Simulation summary

B2GP-PLYP-D3(BJ)//ωB97X-D3(BJ) run on gaseous ZnH2, name: zinc dihydride (remark: not checked against measurements) finished: vertical ionization energy = 10.71 eV, adiabatic ionization energy = 10.50 eV
r²SCAN-D4//ωB97X-D3(BJ) run on the gas-phase dissociative electron attachment e⁻ + SiCl2(NCO) → SiCl(NCO) + Cl⁻ (remark: not checked against measurements) finished: thermochemical threshold energy at 0 K = -0.39 eV